At the N12 level, In1 Pd4 Sb3 (Imm2, No. 44) shows a near-Fermi-level density of states (DOS, window half-width ≈ 0.4 eV) of 0.428 states/eV per atom.